Calculated properties

When tetragonal Ag2HfSn [P4/mmm] is calculated with r²SCAN, the Ag 4d PDOS per atom integrated over occupied states is 9.8, the barycentre of the filled part of the Ag 4d band referenced to the Fermi energy is -4.93 eV, the Hf 5d PDOS per atom integrated over occupied states is 3.2, the barycentre of the filled part of the Hf 5d band referenced to the Fermi energy is -2.10 eV, the Sn 5s PDOS per atom integrated over occupied states is 1.4 and the barycentre of the filled part of the Sn 5s band referenced to the Fermi energy is -7.74 eV.
When monoclinic LiSbSiO5 [C2/c] is calculated with r²SCAN, the O 2p PDOS per atom integrated over occupied states is 5.2 and the VBM-referenced center of mass of the occupied O 2p partial DOS is -2.51 eV.